## SrScAs (I4/mmm), (100) surface, 8.7 Å film
DFT-HSE06 results
electron work function: 3.06 eV

## CuNi2Co(110) surface (P4/mmm, tetragonal), 3.5 Å thick layer
EAM (force field) results
γ_surf: 1.86 J m-2

## SnSc6MgN8 (P-42m, tetragonal), Sn-site Nb, site fraction 1/4
DFT-PBEsol results
substitution energy: -2.02 eV

## Al4CuRu (P4/mmm, tetragonal)
DFT-PBEsol results
ΔE_f: -0.22 eV per atom

## CsMo3Te3, (10-10) film, about 9 Å thick, with Rb for the outermost Cs
DFT-PBEsol results
average nearest-neighbor distance ⟨d_NN⟩: 2.835 Å
z_max − z_min of the atomic positions: 5.992 Å
first-neighbor distance from a substitutional site to the film's host atoms: 3.552 Å

## SnSO (Imma)
DFT-PBEsol results
remark: doubtful: the cell and its end members may not have kept one structure
ΔH_mix relative to SnS2 (Fd-3m) and SnO2 (Fd-3m): 17.26 meV per atom

## MgLa4Ru (F-43m), Mn substituting for Ru, 1 in 4
r²SCAN+rVV10 results
remark: doubtful: the moment doesn't fit the electron count, so bands are partly filled on this k-mesh
cell spin magnetic moment: 1.801 μ_B
maximum atom-resolved spin moment: 3.887 μ_B

## Mo5W7 (Cmmm, orthorhombic), neutral Mo-on-W antisite defect (site 2 of 3), 24-atom host supercell
DFT-HSE06 results
DOS within ~0.4 eV of E_F: 0.408 states/eV per atom